[r²SCAN] InGa4As5 in Cm: direction-averaged hole mass mh (harmonic mean) = 0.103 m₀
[HSE] BrCsGeI2 in P1, no. 1, neutral Br interstitial, 30-site supercell, all Δμ = 0 relative to the elemental phases (remark: doubtful: it includes the strain energy of another functional's geometry): formation energy = 0.71 eV
[HISS+SOC] (110)-oriented AgBiSr surface in F-43m, no. 216, d_slab = 5.0 Å: ionisation energy = 3.68 eV
[WC] Ba2LaZrO6 in C2/m, neutral Zr-on-Ba antisite, 30-atom cell: DOS within ~0.4 eV of EF = 0.635 states/eV per atom
[GGA-PBEsol] beta-trilithium tantalate, Pt substitutional on Li (site 3 of 3), 1 out of 12: total magnetization of the cell = 1 μ_B, maximum local spin moment = 0.547 μ_B
[GGA-PBEsol] ZnCPN in Fdd2: average electron effective mass = 0.81 m₀
[PET-OMAD-S (machine-learned potential)] Sc2Te3 in P-1, Y substituting for Sc (site 2 of 5), 1 in 16: substitution energy E_sub = -0.34 eV
[r²SCAN] Sr2MnO3F in P4/nmm (remark: not the ground state): mean atomic volume = 13.8 Å3/atom